Calculated properties

BaBi<sub>2</sub> (P2<sub>1</sub>/m, No. 11) / BEEF-vdW / D(E) averaged from about 0.2 eV below to about 0.2 eV above E<sub>F</sub>: 0.253 states/eV per atom
Mo<sub>3</sub>CrAl<sub>2</sub>C<sub>2</sub> (P3m1, No. 156), sheared by +4.5% between the [1-100] and [11-20] axes / WC / D(E) averaged from about 0.2 eV below to about 0.2 eV above E<sub>F</sub>: 0.686 states/eV per atom
MnFeCo<sub>3</sub>Ni<sub>3</sub> (P4mm, No. 99) / WC / D(E) averaged from about 0.2 eV below to about 0.2 eV above E<sub>F</sub>: 1.235 states/eV per atom / DOS spin polarization near E<sub>F</sub>: 2.40 % / maximum local spin moment: 2.623 Bohr magnetons
NbWGe<sub>2</sub>Si<sub>2</sub> (C2/m, No. 12), (001) biaxial strain, ε = -1.6% / revTPSS / D(E) averaged from about 0.2 eV below to about 0.2 eV above E<sub>F</sub>: 0.268 states/eV per atom
Sc<sub>2</sub>SbO<sub>2</sub> (I4/mmm, No. 139) / hybrid DFT (HSE06) / D(E) averaged from about 0.2 eV below to about 0.2 eV above E<sub>F</sub>: 0.093 states/eV per atom
HfTa2Si2C5 (R3m) / DFT-PBEsol (remark: doubtful: the average over energy may be far from the value at the Fermi level itself, and can even change the other way) / D(E) averaged from about 0.2 eV below to about 0.2 eV above E<sub>F</sub>: 0.319 states/eV per atom
CrRh (R-3m, No. 166) / DFT (r2SCAN) (remark: not the ground state; doubtful) / D(E) averaged from about 0.2 eV below to about 0.2 eV above E<sub>F</sub>: 1.127 states/eV per atom / mean Fermi speed: 4.243 10⁵ m/s / isotropic shear modulus μ (Hill approximation): 135.4 GPa / polycrystalline Young's modulus (Hill): 351.0 GPa / ΔE (vs. Pmma phase): 138.7 meV atom⁻¹ / ν (Hill average): 0.295
HfPd<sub>2</sub>In (P4/mmm, No. 123), (001) biaxial strain, ε = +1.6% / WC / D(E) averaged from about 0.2 eV below to about 0.2 eV above E<sub>F</sub>: 0.552 states/eV per atom / mean Fermi speed: 3.772 10⁵ m/s
Mn<sub>3</sub>Sn<sub>2</sub>Se<sub>2</sub> (R-3m, No. 166), constrained to the Mn<sub>3</sub>Sn<sub>2</sub>S<sub>2</sub> lattice / SCAN (remark: doubtful: a control may not isolate what it is meant to, or may not be quite as described) / D(E) averaged from about 0.2 eV below to about 0.2 eV above E<sub>F</sub>: 0.565 states/eV per atom / DOS spin polarization near E<sub>F</sub>: 17.62 % / maximum local spin moment: 2.283 Bohr magnetons
TaMo4 (C2/m) / DFT (r2SCAN) / D(E) averaged from about 0.2 eV below to about 0.2 eV above E<sub>F</sub>: 0.484 states/eV per atom
WNb (Cmme, No. 67) / AM05 / D(E) averaged from about 0.2 eV below to about 0.2 eV above E<sub>F</sub>: 0.674 states/eV per atom / mean Fermi speed: 5.965 10⁵ m/s
TaWMo<sub>2</sub>C<sub>4</sub> (P3m1, No. 156), under 4.5 GPa pressure / DFT-PBEsol / D(E) averaged from about 0.2 eV below to about 0.2 eV above E<sub>F</sub>: 0.337 states/eV per atom